amorphous Ti42Ta40Si11Ba7 oxide / r2SCAN with HSE06's shift (remark: a learned potential made the glass) / calculated optical gap E_opt from Tauc extrapolation 4.31 eV / refractive index at a wavelength of 633 nm 2.109